Computed values

Crystal; Symmetry; Case; Method; Remark; Result
vitreous Ga₂O₃; -; reaction Ga-O + H2O → Ga-OH + H-O of one molecule with one Ga-O bond, at one 1.93 Å bond picked for a low transition state, with the attacked Ga bonded to 4 O, and the leaving O to 3 Ga at angles of 93° and 137° to the bond; rev-vdW-DF2 on r2SCAN+rVV10 geometries; "the same calculation in r2SCAN+rVV10 missed its lab check on reaction energies; a learned potential made the glass; other bonds change too; the search is unsure in glasses with a metal; the molecule falls apart with no barrier"; ΔE_rxn (vs. free molecule + empty glass, negative = favourable) -0.64 eV
gaseous SiCl(OMe); -; name: chloro(methoxo)silicon; binary-encounter-Bethe (BEB) theory on Hartree-Fock orbitals with an ωB97M-V threshold; not checked against measurements; "kiz (Maxwellian, Te = 2 eV) 2.5e-16 m³/s; kiz (Maxwellian, Te = 3 eV) 2e-15 m³/s; kiz (Maxwellian, Te = 5 eV) 1.3e-14 m³/s; kiz (Maxwellian, Te = 10 eV) 7e-14 m³/s"
KAu4Sn6; Fddd; r2SCAN structure, axes a < b < c; LAK; -; "G/A (ballistic) across (001) 0.162 ×10¹⁵ S/m²; G/A (ballistic) across (100) 0.315 ×10¹⁵ S/m²; G/A (ballistic) across (010) 0.338 ×10¹⁵ S/m²; G/A (ballistic) across (110) 0.326 ×10¹⁵ S/m²; G/A (ballistic) across (101) 0.304 ×10¹⁵ S/m²; G/A (ballistic) across (011) 0.323 ×10¹⁵ S/m²"
CsCl-type RuSi(110) slab with one O-for-Ru substitution 0.2 Å below its Ru/Si-terminated surface; -; O relaxes off the site; rev-vdW-DF2; -; "vertical position of O above the clean surface's outermost atoms 0.91 Å; distance of O from the ideal lattice position 2.15 Å; shortest O–Si distance 1.62 Å; Bader charge of the oxygen atom -1.30 e; largest host-lattice atomic displacement u_max 0.24 Å"
the reaction HCHO* → CH2* + O* on Si-terminated NiSi2(111); -; -; harmonic transition-state theory on r2SCAN+rVV10//rev-vdW-DF2; the same calculation in rev-vdW-DF2 missed its lab check on barriers; "base-10 logarithm of the forward reaction rate constant in s⁻¹ at 200 °C 2.9; base-10 logarithm of the forward reaction rate constant in s⁻¹ at 300 °C 4.7; base-10 logarithm of the forward reaction rate constant in s⁻¹ at 400 °C 6.1; log₁₀(k_−1/s⁻¹), reverse step, per site with θ = 1 for each reacting adsorbate, T = 300 °C 4.7; log10 of the reaction probability per incident gas molecule at 300 °C 0.0"
t-phase Hf₀.₅Zr₀.₅O₂ (P42/nmc) with 3.12% Mg (cation-site basis) and 1.56% compensating O vacancies (O-site basis); -; clamped to the polar phase's (111) plane at +1% biaxial strain, in its own lowest orientation, one quasi-random Zr16Hf15MgO63 cell; r2SCAN+rVV10; "not checked against measurements; the tetragonal cell is distorted, and is tetragonal only on average"; calculated Eg (counting any defect levels) 4.60 eV
amorphous SiO2 with 4.1 OH per nm²; -; "surface O atom (bonded to Si, and to Si of the adsorbate; 0.6 Å below the adsorbate-free surface's top heavy atom; one of 3 alike) beside the adsorbed product of the step O-H* + (O)2SiHCl* → (O)3SiH* + HCl (earlier: SiHCl3 binds at O-H and loses Cl as HCl, then the grafted group loses Cl as HCl to another O-H), coverage 0.69 per nm²"; r2SCAN on r2SCAN+rVV10 geometries; "one small patch, and a learned potential made the glass; the surface is metastable, as it has a lower form; the product may have lower forms"; "ground-state partial charge on O from Bader analysis -1.61 e; Bader charge on O in the core-hole state, including the charge of the hole -0.90 e; spread of the O 1s initial-state shifts across like atoms (highest minus lowest) 0.09 eV"
surface reaction NH₂* + O* → NH* + OH* on the Si-terminated (112) surface of tetragonal WSi₂; -; -; harmonic transition-state theory on rev-vdW-DF2; this method missed its lab check on barriers; log₁₀(k_−1/s⁻¹), reverse step, per site with θ = 1 for each reacting adsorbate, T = 300 °C 3.8
interstitial B at the Σ5 (310)[001] symmetric tilt grain boundary in CsCl-type RuAl; -; 3.55 solute atoms per nm²; r2SCAN + Landauer transport; "this method missed its lab check on pure metals' clean boundaries; the solute changed the boundary's structure; may not be converged"; "solute-induced increase in specific grain boundary resistance -0.33 fΩ m²; specific resistance 2.06 fΩ m²; mean electron reflection probability 72.9 %; G/A (Landauer) 0.3538 ×10¹⁵ S/m²"
elementary step HCHO* → HCO* + H* on CH-covered Ir(111) with 3.9 preadsorbed CH per nm²; -; 1.03 nm² cell; RPBE//rev-vdW-DF2; not checked against measurements; reaction energy for separately adsorbed reactants and products -0.56 eV
the reaction BHCl* → BCl* + H* on W(110); -; -; harmonic transition-state theory on optB88-vdW//rev-vdW-DF2; the same calculation in rev-vdW-DF2 missed its lab check on barriers; "base-10 logarithm of the forward reaction rate constant in s⁻¹ at 200 °C 11.0; base-10 logarithm of the forward reaction rate constant in s⁻¹ at 300 °C 11.4; base-10 logarithm of the forward reaction rate constant in s⁻¹ at 400 °C 11.6; log₁₀(k_−1/s⁻¹), reverse step, per site with θ = 1 for each reacting adsorbate, T = 300 °C 9.1"
Ru–CH₃NC(CH₂)NCH₃ bond cleavage in adsorbed Ru(CH₃NC(CH₂)NCH₃) on Ru(101̄1), with both fragments staying adsorbed; -; -; RPBE//rev-vdW-DF2; -; energy barrier for the surface reaction from the adsorbed initial state 0.89 eV